Computed values

compound, system, functional, remark, result
interstitial O in amorphous In-Zn oxide (In:Zn = 2:1), mean over sites, r²SCAN, "a learned potential made the glass; not checked against measurements, and a related check on crystals missed; the RPA puts such levels lower in energy", E_c − ε(0/−2) 0.49 eV
amorphous In-Ga-Zn oxide (In:Ga:Zn = 3:2:1), "In atom (bonded to 6 O at 2.11 to 2.28 Å) (the higher in coupling of 2 such), defect-free, quenched sample 5", r²SCAN with semicore states, "such values missed their lab check, which had only other elements; a learned potential made the glass", quadrupole coupling constant C_Q of ¹¹⁵In 181 MHz
elementary step CH3CH2I(ad) → CH3CHI(ad) + H(ad) on acac-modified Ru(0001) (ligand density 2.5 nm⁻²), "1.59 nm² cell, acac: acetylacetonate", rev-vdW-DF2, "this method missed its lab check on clean surfaces' barriers; the barrier may be too high, as the path starts above the reactants' lowest state; the clean surface's cell may differ in width; the clean surface's value is doubtful", "transition-state destabilisation relative to the clean surface, both energies referenced to the gas (positive = less stable) 1.60 eV"
bare GaN(10-10), "ordered monolayer of the carboxylic acid C12H22O2 (R-COOH → RCOO* + H*, R = undec-10-enyl, H* on a surface anion), 2.43 molecules per nm², 2 per cell", rev-vdW-DF2, this kind of calculation missed its lab check; such tilts were far too large, tail tilt ⟨θ⟩ from the surface normal 64.5 °
c-BN, "vanadium substitutional on B, spin magnetic moments of 1 and 2 μB in charge states +1 and 0, respectively", HSE, "from an extrapolated curve; such barriers missed their lab check, and real ones can be far lower", classical hole capture barrier at charge 0 from the configuration coordinate diagram 1.12 eV
"AlN (wurtzite), Sr content 12.5% and Ti content 12.5% of cation sites", "zero stress, one Al36Sr6Ti6N48 SQS supercell, coherent switching path through the planar layered-hexagonal structure", HSE06 on r²SCAN+rVV10 geometries, not checked against measurements, switching barrier E_b 212.4 meV per formula unit
Ge, "(O_i–N_Ge) defect complex, at the measured lattice, charge 0, C1 symmetry, atom: the defect's O, with 2 Ge as neighbours", r²SCAN, the cell may be too small, largest eigenvalue of the on-site force-constant matrix (all other atoms held fixed) 37.4 eV/Å²; intermediate principal value of the onsite force-constant tensor Φ_ii (all other atoms clamped) 7.17 eV/Å²; self-force constant along the softest principal axis with the rest of the lattice frozen 1.03 eV/Å²
Al(CH3)2F* on Al-terminated Ni2Al3(10-11), -, detailed balance with unit sticking on rev-vdW-DF2, this method missed its lab check on binding energies, log10(k_des/s⁻¹) at 200 °C -0.5; log10(k_des/s⁻¹) at 300 °C 2.6; log10(k_des/s⁻¹) at 400 °C 4.6
the reaction Hf(N(CH3)2)3* → Hf(N(CH3)2)2* + N(CH3)2* on Hf/N-terminated HfN(100), -, rev-vdW-DF2, this method missed its lab check, activation energy from the adsorbed reactant 1.05 eV
bilayer of ZrSSe (S-Zr-Se from the bottom) in AbC AcB stacking, "site letters run upward through the stack, cations lowercase and anions uppercase", LDA, not checked against measurements, valence band edge E_v relative to the vacuum above the top surface -5.898 eV; conduction band minimum relative to the top vacuum level -5.493 eV
AlAs, "point defect Ga_i, in the energetically most favorable arrangement on its migration route", HSE, not checked against measurements, "relaxation volume (charge state +1, electron reservoir at the VBM) 15.6 Å3; Ω_rel for q = +1 with E_F at the conduction-band minimum 12.1 Å3"
interstitial oxygen near the interface between amorphous HfO2 and the underlying amorphous InGaZn4O7, "depth 0.1 Å in amorphous InGaZn4O7 measured from interface 2, 2 O bonds in the +2 charge state, 1 Ga + 1 Hf + 1 Zn bonds in the -2 charge state", r²SCAN, one site in one model; not converged with the cell's size; the same calculation in HSE06 missed its lab check, effective correlation energy U_eff at charge state -1 -0.78 eV
Mo(110)/m-HfO2(010)/Mo(110) stack with 5.6 extra O atoms per nm², O atom (bonded to 1 Hf at 1.97 Å and 2 Mo at 2.00 to 2.08 Å; 4.1 Å from the defect's centre; 1.2 Å outside the electrode's outer plane) at Al on Hf's site (3.3 Å into the monoclinic HfO2(010) from the electrode's outer plane) in a stack, LAK ΔSCF on r²SCAN geometries, atoms' shifts narrowly missed their lab check; one small model of the interface; atoms move off their sites, O 1s BE shift vs. the same atom without the defect 0.40 eV
amorphous oxide with a metal composition of In:Ga:Zn = 5:1:3, "Ga atom (bonded to 5 O at 1.84 to 1.99 Å), pristine structure from quench run 5", LAK on r²SCAN geometries, "such values missed their lab check; a learned potential made the glass; the sign means little, as η is near 1", ⁷¹Ga C_Q -10.6 MHz
aqueous cleavage of the Si-N bond of Si(NHSiH3)2(NH2)-NH2 (a cluster model of silicon nitride) by the HO2⁻ anion with its O-O bond intact, "3 additional explicit water molecules, 1 M etchant, associative mechanism", ωB97M-V/C-PCM//B3LYP-D4, this method missed its lab check; ωB97M-V's Si-N barriers are far below those from measured etch rates, "effective activation Gibbs energy at 25 °C (maximum rise above the lowest preceding minimum, reactants included) 42.3 kJ mol⁻¹; common logarithm of the transition-state theory (TST) rate per bond per second in 1 molar etchant at 25 °C 5.4"
In-Zn-O in the amorphous phase (In:Zn at. ratio 5:1), "O atom (bonded to 4 In at 2.11 to 2.46 Å), pristine structure from quench run 3", r²SCAN with semicore states, such values missed their lab check; a learned potential made the glass, nuclear quadrupole coupling constant C_Q of ¹⁷O 3.41 MHz